Computed values

With r2SCAN meta-GGA, we obtain for Li2SrSn (Fm-3m) a magnetization M of 0.00 μ_B/atom.
Calculations on Co3V2O8 (R-3m) with PBE+U yield a crystallographic density D_x of 4.55 g/cm³. Measurements on Co3V2O8 (Cmce) find a density of 4500 kg/m³.
Calculations on SiH₃Cl (chlorosilane) (Cmc2₁, #36) with r2SCAN+rVV10 yield a volume per atom of 15.6 Å³ per atom.
Calculations on La₂ZnNiO₅ (P2/m, #10) with r2SCAN+U yield a formation enthalpy of -2.67 eV/atom.
With r2SCAN meta-GGA, we obtain for Fe₃BeSi₃ (I4mm, #107) a volume per atom of 9.8 Å³ per atom.
Calculations on PbLuAgF6 (P-6) with PBE0 yield a theoretical E_g of 6.27 eV.
Calculations on Hf₂Re₃Al (P6₃/mmc, #194) with the learned potential PET-MAD, at its own relaxed structure and not DFT's yield a V_0 (MLIP-relaxed structure) of 16.92 Å³ per atom, a formation energy ΔE_f with structures relaxed and evaluated by a machine-learned interatomic potential of -0.539 eV/atom and a machine-learned force field energy above the hull of competing phases at MLFF-optimised geometries of -56 meV atom⁻¹.
With r2SCAN meta-GGA, we obtain for NaCu2CmF8 (I422) a crystallographic density D_x of 5.91 g/cm³, an energy above the convex hull of competing phases of -3 meV atom⁻¹ and a cohesive energy (E_coh) of 4.49 eV/atom.
Calculations on NaLuMo2O8 (I-4) with r2SCAN meta-GGA yield a shear modulus μ of 42 GPa and a Young's modulus E of 109 GPa.
With r2SCAN+rVV10, we obtain for FeNbBr₈ (Cmcm, #63) a largest atomic magnetic moment of 3.72 μ_B, a μ_0M of 0.00 T and a lowest energy among non-FM spin configurations, referenced to FM of -16 meV per magnetic atom.
With r2SCAN meta-GGA, we obtain for LaGdBi (I4/mmm, #139) a crystallographic density D_x of 8.40 g/cm³, an energy above the convex hull of competing phases of -29 meV atom⁻¹, a cohesive energy (E_coh) of 4.32 eV/atom and a total DOS at the Fermi energy of 0.58 per eV per atom.
Calculations on Sr₂MnZrO₆ (C2/m, #12) with r2SCAN meta-GGA yield a volume per atom of 12.3 Å³ per atom.